| compound | functional | interface energy [J/m²] |
|---|---|---|
| ZrB2 contact to Ge(001) | r2SCAN meta-GGA | 1.77 |
| NbGe2 contact to AlN(0001) | r2SCAN meta-GGA | 2.49 |
| HfRu contact to BAs(110) | r2SCAN meta-GGA | 0.85 |
| IrSi contact to Si(001), with In segregated at the interface | r2SCAN meta-GGA | 1.24 |
| V3Pd contact to GaN(000-1) | r2SCAN meta-GGA | 0.02 |
| Tb contact to GaN(10-10) | r2SCAN meta-GGA | -2.24 |
| Rh2Si on Si(111), with segregated Y | r2SCAN meta-GGA | -0.66 |
| Rh2Si contact to β-Ga2O3(001) | r2SCAN meta-GGA | 1.43 |
| ErPt3 contact to AlN(0001) | r2SCAN meta-GGA | 1.60 |
| Re contact to InGaP2(110) | r2SCAN meta-GGA | 1.39 |
| Ta2B on β-Ga2O3(100) | r2SCAN meta-GGA | -0.01 |
| Sn4As3 contact to ZnO(000-1) | r2SCAN meta-GGA | 1.03 |
| Ru contact to GaAs(110) | r2SCAN meta-GGA | 1.38 |
| Mo2B contact to Ge(001) | r2SCAN meta-GGA | 1.54 |
| Pd2Si contact to Cd2SeTe(110) | r2SCAN meta-GGA | 0.85 |
| NiAs on O-terminated diamond(001) | r2SCAN meta-GGA | -0.71 |
| PtBi contact to 3C-SiC(001) | r2SCAN meta-GGA | 0.57 |
| α-FeSi2 on Si(001), with segregated Be | r2SCAN meta-GGA | 1.16 |
| Lu5Si3 contact to Si(001), with Li segregated at the interface | r2SCAN meta-GGA | 0.79 |
| La4Rh3 contact to In2AsP(110) | r2SCAN meta-GGA | -1.64 |
| Y2In contact to GaN(0001) | r2SCAN meta-GGA | -0.46 |
| Pd on N-terminated diamond(001) | r2SCAN meta-GGA | 4.32 |
| Ni contact to β-Ga2O3(001) | r2SCAN meta-GGA | 2.07 |
| HfGe on 3C-SiC(001) | r2SCAN meta-GGA | 1.90 |
| PtIn2 contact to Si(110) | r2SCAN meta-GGA | 0.80 |
| Pt5Ga3 contact to Ge(110) | r2SCAN meta-GGA | 0.33 |
| ZrGe contact to AlGaN2(0001) | r2SCAN meta-GGA | 1.11 |
| YSe contact to GaN(0001) | r2SCAN meta-GGA | 1.01 |
| HfSi contact to Si(001), with S segregated at the interface | r2SCAN meta-GGA | 1.40 |
| TiC on c-BN(110) | r2SCAN meta-GGA | 2.50 |
| ErSi on InGaAs2(110) | r2SCAN meta-GGA | -0.59 |
| MgGa2 contact to 6H-SiC(000-1) | r2SCAN meta-GGA | 1.36 |